Computed values

## MoAu (Cmme, #67)
DFT-PBEsol results
density: 15.04 g/cc
nearest-neighbor distance averaged over all atoms: 2.698 angstrom
length of lattice vector a: 3.257 angstrom
cell length b: 4.368 angstrom
unit cell dimension c: 9.093 angstrom
Mo-site bond length averaged over the 12 nearest neighbours: 2.855 angstrom

## Al4N3P (Pmm2, #25)
DFT (r2SCAN) results
density: 3.030 g/cc
nearest-neighbor distance averaged over all atoms: 1.962 angstrom
length of lattice vector a: 3.266 angstrom
cell length b: 6.691 angstrom
unit cell dimension c: 4.536 angstrom
P-site bond length averaged over the 4 nearest neighbours: 2.265 angstrom

## ordered Sn0.75Ge0.25O (R3, #146)
hybrid DFT (HSE06) results
density: 5.913 g/cc
nearest-neighbor distance averaged over all atoms: 2.031 angstrom
length of lattice vector a: 7.258 angstrom
unit cell dimension c: 9.099 angstrom
average nearest-neighbor distance around Sn (CN = 3): 2.156 angstrom
average nearest-neighbor distance around Ge (CN = 3): 1.923 angstrom

## WN2 (Fd-3m, #227), under biaxial strain of +3.6% in the (001) plane
DFT (r2SCAN) results
density: 4.467 g/cc
nearest-neighbor distance averaged over all atoms: 1.859 angstrom
minimum first-shell coordination distance d_min of W: 1.859 angstrom
d_max from W to its first coordination shell: 1.859 angstrom
strain perpendicular to the (001) plane: -5.335 %
experimental value: unstrained WN2 (hexagonal): density 7700 kg/m³

## LaYCo2 (Amm2)
DFT (r2SCAN) results
density: 6.490 g/cc
nearest-neighbor distance averaged over all atoms: 2.624 angstrom
average nearest-neighbor distance around La (CN = 6): 2.955 angstrom
average nearest-neighbor distance around Y (CN = 6): 2.954 angstrom

## TiNb2TaC3 (R3m, #160)
DFT (r2SCAN) results
density: 8.738 g/cc
nearest-neighbor distance averaged over all atoms: 2.183 angstrom
length of lattice vector a: 3.126 angstrom
unit cell dimension c: 30.37 angstrom
Ta-site bond length averaged over the 6 nearest neighbours: 2.228 angstrom

## Ca6ZrSe2S6 (Fm-3m, #225)
hybrid DFT (HSE06) results
density: 3.004 g/cc
nearest-neighbor distance averaged over all atoms: 2.743 angstrom
length of lattice vector a: 11.47 angstrom
Zr-site bond length averaged over the 6 nearest neighbours: 2.601 angstrom

## TiMo2Ir (F-43m, #216)
DFT (r2SCAN) results
density: 11.82 g/cc
nearest-neighbor distance averaged over all atoms: 2.701 angstrom
length of lattice vector a: 6.237 angstrom
Ir-site bond length averaged over the 8 nearest neighbours: 2.701 angstrom

## CaZnAsF (P4/nmm, #129)
DFT-PBEsol results
density: 4.875 g/cc
nearest-neighbor distance averaged over all atoms: 2.442 angstrom
length of lattice vector a: 3.953 angstrom
unit cell dimension c: 8.695 angstrom
Ca-site bond length averaged over the 4 nearest neighbours: 2.346 angstrom

## Mg5SSe3Te (R3m, #160)
DFT (r2SCAN) results
density: 3.198 g/cc
nearest-neighbor distance averaged over all atoms: 2.561 angstrom
length of lattice vector a: 4.232 angstrom
unit cell dimension c: 52.02 angstrom
Mg-site bond length averaged over the 4 nearest neighbours: 2.598 angstrom

## ZnCd2Se3 (P3m1, #156)
DFT (r2SCAN) results
density: 5.455 g/cc
nearest-neighbor distance averaged over all atoms: 2.552 angstrom
length of lattice vector a: 4.216 angstrom
unit cell dimension c: 20.85 angstrom
Zn-site bond length averaged over the 4 nearest neighbours: 2.514 angstrom

## Li3Au4Zn (P4/mmm, #123)
DFT (r2SCAN) results
density: 12.10 g/cc
nearest-neighbor distance averaged over all atoms: 2.690 angstrom
length of lattice vector a: 3.201 angstrom
unit cell dimension c: 11.71 angstrom
average Li-site bond length (first coordination sphere): 2.829 angstrom

## Ir2Cu5 (C2/m)
DFT (r2SCAN) results
density: 13.42 g/cc
nearest-neighbor distance averaged over all atoms: 2.543 angstrom
length of lattice vector a: 8.279 angstrom
cell length b: 3.699 angstrom
unit cell dimension c: 5.722 angstrom
lattice parameter β (conventional cell): 97.24 degrees

## ordered Mg0.5Hg0.5Se (P3m1, #156)
DFT (r2SCAN) results
density: 5.690 g/cc
nearest-neighbor distance averaged over all atoms: 2.615 angstrom
length of lattice vector a: 4.301 angstrom
unit cell dimension c: 13.95 angstrom
Mg-site bond length averaged over the 4 nearest neighbours: 2.594 angstrom

## Mo2Zn2C (P63/mmc)
DFT (r2SCAN) results
density: 7.692 g/cc
nearest-neighbor distance averaged over all atoms: 2.307 angstrom
length of lattice vector a: 2.993 angstrom
unit cell dimension c: 18.63 angstrom
Zn-site bond length averaged over the 10 nearest neighbours: 2.888 angstrom

## LuVSe4 (I41/a, #88)
hybrid DFT (HSE06) results
density: 6.168 g/cc
nearest-neighbor distance averaged over all atoms: 2.380 angstrom
length of lattice vector a: 6.332 angstrom
unit cell dimension c: 14.55 angstrom
average nearest-neighbor distance around Lu (CN = 8): 2.956 angstrom